Calculated properties

According to PET-OMat-S+D3(BJ) (machine-learned potential), Be4IBr6Cl (#6) (1 + 1 superlattice) has an energy of formation of -1.2 eV per atom. At the PBE+D3(BJ) level, a two-dimensional crystal of indium sesquitelluride shows a lattice constant a of 4.194 Å, a mean distance to the nearest neighbour of 2.922 Å and a height between the outermost atoms of 7.050 Å.